When orthorhombic SnSi3O8 (Immm, #71) is calculated with SCAN (remark: doubtful: the cell and its end members may not have kept one structure), the enthalpy of mixing ΔH_mix from the P42/mnm end members SnO2 and SiO2 is 133.3 meV atom⁻¹.